When a free-standing 0.63 nm diameter [110] nanowire of Ta (Im-3m) (8 atoms per repeat, 300 K, current along the wire) is calculated with r²SCAN (remark: not checked against measurements; magnetic here, unlike the bulk, perhaps spuriously; functionals differ widely on its moments; its moments gain little, and may vanish with more k-points; very sensitive to the Fermi level), the ballistic conductance at E − E$_{F}$ = -0.2 eV is 4.68 G₀, the ballistic conductance at E − E$_{F}$ = -0.1 eV is 4.54 G₀, the ballistic conductance at E − E$_{F}$ = +0.1 eV is 3.02 G₀ and the ballistic conductance at E − E$_{F}$ = +0.2 eV is 4.89 G₀.
When a free-standing 0.55 nm diameter [110] nanowire of Ag (Fm-3m) (4 atoms per repeat, 300 K, current along the wire) is calculated with PBEsol + non-self-consistent spin-orbit coupling on rescaled r2SCAN geometries (remark: not checked against measurements), the ballistic conductance at E − E$_{F}$ = -0.2 eV is 3.00 G₀, the ballistic conductance at E − E$_{F}$ = -0.1 eV is 3.00 G₀, the ballistic conductance at E − E$_{F}$ = +0.1 eV is 3.00 G₀ and the ballistic conductance at E − E$_{F}$ = +0.2 eV is 3.00 G₀.
We ran RPBE on rescaled r2SCAN geometries on a freestanding 1.69-nm-diameter nanowire oriented along the [100] direction of Mo (Im$\bar{3}$m) (45 atoms per repeat, 300 K, current along the wire) (remark: not checked against measurements) and found that its ballistic conductance is 31.8 G₀, its ballistic conductance per unit area is 1.09 ×10¹⁵ S/m², its (G$_{bal}$/A)/(G$_{bal}$/A)_bulk is 0.872 and its electrical conductivity normalized to the bulk value for the same constant relaxation time is 0.478.
When a free-standing 1.09 nm diameter [100] nanowire of NiSi (Pnma) (40 atoms per repeat, as Ni20Si20, 300 K, current along the wire) is calculated with r²SCAN (remark: not checked against measurements; partly reconstructed from the ideal cut), the ballistic conductance at E − E$_{F}$ = -0.2 eV is 3.50 G₀, the ballistic conductance at E − E$_{F}$ = -0.1 eV is 3.94 G₀, the ballistic conductance at E − E$_{F}$ = +0.1 eV is 3.64 G₀ and the ballistic conductance at E − E$_{F}$ = +0.2 eV is 3.29 G₀.
When a freestanding 0.65-nm-diameter nanowire oriented along the [2$\bar{1}$$\bar{1}$0] direction of VSi$_{2}$ (P6$_{2}$22) (12 atoms per repeat, as V4Si8, 300 K, current along the wire) is calculated with RPBE on rescaled r2SCAN geometries (remark: not checked against measurements; partly reconstructed from the ideal cut; functionals differ widely on its moments), the ballistic conductance at E − E$_{F}$ = -0.2 eV is 2.00 G₀, the ballistic conductance at E − E$_{F}$ = -0.1 eV is 2.10 G₀, the ballistic conductance at E − E$_{F}$ = +0.1 eV is 1.52 G₀ and the ballistic conductance at E − E$_{F}$ = +0.2 eV is 1.54 G₀.
When a freestanding 0.75-nm-diameter nanowire oriented along the [111] direction of PtAl (P2$_{1}$3) (26 atoms per repeat, as Al13Pt13, 300 K, current along the wire) is calculated with PBEsol + non-self-consistent spin-orbit coupling on rescaled r2SCAN geometries (remark: not checked against measurements; partly reconstructed from the ideal cut; very sensitive to the Fermi level), the ballistic conductance is 1.82 G₀, the ballistic conductance per unit area is 0.317 ×10¹⁵ S/m², the (G$_{bal}$/A)/(G$_{bal}$/A)_bulk is 1.57 and the electrical conductivity normalized to the bulk value for the same constant relaxation time is 1.03.
When a free-standing 0.63 nm diameter [100] nanowire of Pt (Fm-3m) (8 atoms per repeat, 300 K, current along the wire) is calculated with r2SCAN on rescaled PBEsol geometries (remark: not checked against measurements; very sensitive to the Fermi level), the ballistic conductance is 3.05 G₀, the ballistic conductance per unit area is 0.760 ×10¹⁵ S/m², the (G$_{bal}$/A)/(G$_{bal}$/A)_bulk is 0.368 and the electrical conductivity normalized to the bulk value for the same constant relaxation time is 0.205.
We ran RPBE on rescaled r2SCAN geometries on a freestanding 0.56-nm-diameter nanowire oriented along the [111] direction of RuSi (Pm$\bar{3}$m) (10 atoms per repeat, as Ru5Si5, 300 K, current along the wire) (remark: not checked against measurements; very sensitive to the Fermi level) and found that its ballistic conductance at E − E$_{F}$ = -0.2 eV is 1.45 G₀, its ballistic conductance at E − E$_{F}$ = -0.1 eV is 1.11 G₀, its ballistic conductance at E − E$_{F}$ = +0.1 eV is 2.46 G₀ and its ballistic conductance at E − E$_{F}$ = +0.2 eV is 2.94 G₀.
We ran PBEsol on rescaled r2SCAN geometries on a freestanding 0.62-nm-diameter nanowire oriented along the [100] direction of NbAs (I4$_{1}$md) (6 atoms per repeat, as Nb3As3, 300 K, current along the wire) (remark: not checked against measurements) and found that its ballistic conductance at E − E$_{F}$ = -0.2 eV is 4.99 G₀, its ballistic conductance at E − E$_{F}$ = -0.1 eV is 5.00 G₀, its ballistic conductance at E − E$_{F}$ = +0.1 eV is 4.96 G₀ and its ballistic conductance at E − E$_{F}$ = +0.2 eV is 4.66 G₀.
We ran PBEsol on rescaled r2SCAN geometries on a freestanding 0.44-nm-diameter nanowire oriented along the [111] direction of RuAl (Pm$\bar{3}$m) (6 atoms per repeat, as Al3Ru3, 300 K, current along the wire) (remark: not checked against measurements) and found that its ballistic conductance is 2.02 G₀, its ballistic conductance per unit area is 1.02 ×10¹⁵ S/m², its (G$_{bal}$/A)/(G$_{bal}$/A)_bulk is 0.733, its electrical conductivity normalized to the bulk value for the same constant relaxation time is 0.528 and its majority-spin fraction of the ballistic conductance is 50 %.
When a freestanding 0.92-nm-diameter nanowire oriented along the [100] direction of Cu (Fm$\bar{3}$m) (21 atoms per repeat, 300 K, current along the wire) is calculated with PBEsol on rescaled r2SCAN geometries (remark: not checked against measurements), the ballistic conductance is 10.4 G₀, the ballistic conductance per unit area is 1.21 ×10¹⁵ S/m², the (G$_{bal}$/A)/(G$_{bal}$/A)_bulk is 1.08 and the electrical conductivity normalized to the bulk value for the same constant relaxation time is 0.891.
When a freestanding 1.26-nm-diameter nanowire oriented along the [100] direction of WSi$_{2}$ (I4/mmm) (30 atoms per repeat, as W10Si20, 300 K, current along the wire) is calculated with r²SCAN (remark: not checked against measurements; another spin state competes), the ballistic conductance is 5.50 G₀, the ballistic conductance per unit area is 0.340 ×10¹⁵ S/m², the (G$_{bal}$/A)/(G$_{bal}$/A)_bulk is 2.64 and the electrical conductivity normalized to the bulk value for the same constant relaxation time is 0.949.
When a freestanding 0.48-nm-diameter nanowire oriented along the [10$\bar{1}$0] direction of Os (P6$_{3}$/mmc) (6 atoms per repeat, 300 K, current along the wire) is calculated with RPBE on rescaled r2SCAN geometries (remark: not checked against measurements), the ballistic conductance is 3.35 G₀, the ballistic conductance per unit area is 1.44 ×10¹⁵ S/m², the (G$_{bal}$/A)/(G$_{bal}$/A)_bulk is 1.29, the electrical conductivity normalized to the bulk value for the same constant relaxation time is 0.589 and the majority-spin fraction of the ballistic conductance is 59 %.
We ran RPBE on rescaled r2SCAN geometries on a freestanding 0.48-nm-diameter nanowire oriented along the [2$\bar{1}$$\bar{1}$0] direction of MoP (P$\bar{6}$m2) (4 atoms per repeat, as Mo2P2, 300 K, current along the wire) (remark: not checked against measurements) and found that its ballistic conductance at E − E$_{F}$ = -0.2 eV is 1.32 G₀, its ballistic conductance at E − E$_{F}$ = -0.1 eV is 2.62 G₀, its ballistic conductance at E − E$_{F}$ = +0.1 eV is 2.00 G₀ and its ballistic conductance at E − E$_{F}$ = +0.2 eV is 2.00 G₀.
When a freestanding 0.76-nm-diameter nanowire oriented along the [100] direction of W (Im$\bar{3}$m) (9 atoms per repeat, 300 K, current along the wire) is calculated with r²SCAN (remark: not checked against measurements), the ballistic conductance is 12.9 G₀, the ballistic conductance per unit area is 2.20 ×10¹⁵ S/m², the (G$_{bal}$/A)/(G$_{bal}$/A)_bulk is 2.51 and the electrical conductivity normalized to the bulk value for the same constant relaxation time is 1.92.
When a freestanding 0.48-nm-diameter nanowire oriented along the [100] direction of TiN (Fm$\bar{3}$m) (8 atoms per repeat, as Ti4N4, 300 K, current along the wire) is calculated with PBEsol on rescaled r2SCAN geometries (remark: not checked against measurements), the ballistic conductance at E − E$_{F}$ = -0.2 eV is 3.00 G₀, the ballistic conductance at E − E$_{F}$ = -0.1 eV is 3.00 G₀, the ballistic conductance at E − E$_{F}$ = +0.1 eV is 3.01 G₀ and the ballistic conductance at E − E$_{F}$ = +0.2 eV is 3.47 G₀.